When the (0001) facet of Hg₃Li (P6₃/mmc, hexagonal) (7.2 Å thick) is calculated with GGA-PBE, the calculated electronic band gap is 0.00 eV. In the lab, bulk Hg3Li (DO_19, P63/mmc) shows a band gap of 0 eV (a metal, no gap).